compound	symmetry	functional	result
BAl6PAs6	Imm2, #44	DFT-PBE	calculated bandgap 0.97 eV
CdZn2Te3	C2221	bond-order (force field)	lowest optical-branch frequency at the BZ center (negative for an imaginary mode) 61.98 cm^-1
ReSSe	P63mc	DFT (r2SCAN)	mean density of states in a window of roughly ±0.2 eV centred on EF 0.733 states/eV per atom
Pt3Hg3Ga2	Pm	DFT-PBE	cell volume per atom 21.0 Å3/atom